Relaxed structures from a DFT study of the reaction Co(Me-amd)2* → Co(Me-amd)* + Me-amd* on Si-terminated CoSi2(111) precovered with 16.1 Si per nm²

They can include metastable forms and reference structures, such as a clean host or a free molecule. Learned potentials proposed many of the starting structures, and made any amorphous part.

A slab (Co48Si120), relaxed in rev-vdW-DF2 with the first 72 atoms held:
168
Lattice="13.1029 0 0 -6.5515 11.3475 0 0 0 32.5" pbc="T T F"
Si 4.368 0 6
Si 10.919 0 6
Si 1.092 1.891 6
Si 7.643 1.891 6
Si -2.184 3.783 6
Si 4.368 3.783 6
Si 1.092 5.674 6
Si 7.643 5.674 6
Si -2.184 7.565 6
Si 4.368 7.565 6
Si -5.46 9.456 6
Si 1.092 9.456 6
Co 2.184 0 6.772
Co 8.735 0 6.772
Co -1.092 1.891 6.772
Co 5.46 1.891 6.772
Co 2.184 3.783 6.772
Co 8.735 3.783 6.772
Co -1.092 5.674 6.772
Co 5.459 5.674 6.772
Co -4.368 7.565 6.772
Co 2.184 7.565 6.772
Co -1.092 9.456 6.772
Co 5.459 9.456 6.772
Si 0 0 7.544
Si 6.551 0 7.544
Si 3.276 1.891 7.544
Si 9.827 1.891 7.544
Si 0 3.783 7.544
Si 6.551 3.783 7.544
Si -3.276 5.674 7.544
Si 3.276 5.674 7.544
Si 0 7.565 7.544
Si 6.551 7.565 7.544
Si -3.276 9.456 7.544
Si 3.276 9.456 7.544
Si 2.184 0 9.088
Si 8.735 0 9.088
Si -1.092 1.891 9.088
Si 5.46 1.891 9.088
Si 2.184 3.783 9.088
Si 8.735 3.783 9.088
Si -1.092 5.674 9.088
Si 5.459 5.674 9.088
Si -4.368 7.565 9.088
Si 2.184 7.565 9.088
Si -1.092 9.456 9.088
Si 5.459 9.456 9.088
Co 0 0 9.861
Co 6.551 0 9.861
Co 3.276 1.891 9.861
Co 9.827 1.891 9.861
Co 0 3.783 9.861
Co 6.551 3.783 9.861
Co -3.276 5.674 9.861
Co 3.276 5.674 9.861
Co 0 7.565 9.861
Co 6.551 7.565 9.861
Co -3.276 9.456 9.861
Co 3.276 9.456 9.861
Si 4.368 0 10.633
Si 10.919 0 10.633
Si 1.092 1.891 10.633
Si 7.643 1.891 10.633
Si -2.184 3.783 10.633
Si 4.368 3.783 10.633
Si 1.092 5.674 10.633
Si 7.643 5.674 10.633
Si -2.184 7.565 10.633
Si 4.368 7.565 10.633
Si -5.46 9.456 10.633
Si 1.092 9.456 10.633
Si 0 -0.001 12.178
Si 6.551 -0.001 12.178
Si 3.275 1.891 12.178
Si 9.827 1.891 12.178
Si 0 3.782 12.178
Si 6.551 3.782 12.178
Si -3.276 5.673 12.178
Si 3.276 5.673 12.178
Si 0 7.564 12.178
Si 6.551 7.564 12.178
Si -3.276 9.456 12.178
Si 3.276 9.456 12.178
Co 4.368 0 12.948
Co 10.919 0 12.948
Co 1.092 1.891 12.948
Co 7.643 1.891 12.948
Co -2.184 3.783 12.948
Co 4.368 3.783 12.948
Co 1.092 5.674 12.948
Co 7.644 5.674 12.948
Co -2.184 7.565 12.948
Co 4.368 7.565 12.948
Co -5.459 9.457 12.948
Co 1.092 9.456 12.948
Si 2.184 0.001 13.715
Si 8.736 0.001 13.715
Si -1.092 1.892 13.715
Si 5.46 1.892 13.715
Si 2.184 3.783 13.715
Si 8.736 3.783 13.715
Si -1.091 5.674 13.715
Si 5.46 5.675 13.715
Si -4.367 7.566 13.715
Si 2.184 7.566 13.715
Si -1.092 9.457 13.715
Si 5.46 9.457 13.715
Si 4.368 0.001 15.251
Si 10.92 0.001 15.251
Si 1.093 1.892 15.25
Si 7.644 1.892 15.251
Si -2.183 3.783 15.251
Si 4.368 3.783 15.251
Si 1.092 5.675 15.25
Si 7.644 5.675 15.25
Si -2.183 7.566 15.251
Si 4.368 7.566 15.25
Si -5.459 9.457 15.25
Si 1.092 9.457 15.25
Co 2.185 0.002 16.053
Co 8.736 0.001 16.053
Co -1.091 1.893 16.053
Co 5.461 1.893 16.053
Co 2.185 3.784 16.054
Co 8.736 3.785 16.053
Co -1.091 5.675 16.053
Co 5.461 5.675 16.053
Co -4.367 7.567 16.054
Co 2.185 7.566 16.053
Co -1.091 9.458 16.053
Co 5.46 9.458 16.053
Si 0.002 0.003 16.782
Si 6.553 0.003 16.782
Si 3.278 1.894 16.782
Si 9.829 1.894 16.781
Si 0.002 3.786 16.782
Si 6.553 3.786 16.782
Si -3.274 5.677 16.782
Si 3.278 5.677 16.782
Si 0.002 7.568 16.782
Si 6.553 7.568 16.782
Si -3.274 9.46 16.782
Si 3.277 9.459 16.782
Si 5.458 1.888 18.378
Si 12.009 1.888 18.378
Si 2.182 3.779 18.379
Si 8.733 3.78 18.378
Si -1.094 5.67 18.378
Si 5.457 5.67 18.378
Si 2.182 7.562 18.378
Si 8.733 7.562 18.379
Si -1.094 9.453 18.378
Si 5.457 9.453 18.378
Si -4.37 11.344 18.378
Si 2.182 11.344 18.378
Si 3.274 1.887 19.412
Si 9.825 1.888 19.41
Si -0.002 3.779 19.412
Si 6.549 3.779 19.412
Si 3.273 5.67 19.412
Si 9.825 5.67 19.412
Si -0.002 7.561 19.412
Si 6.548 7.562 19.412
Si -3.278 9.452 19.412
Si 3.273 9.453 19.412
Si -0.002 11.344 19.412
Si 6.549 11.344 19.412
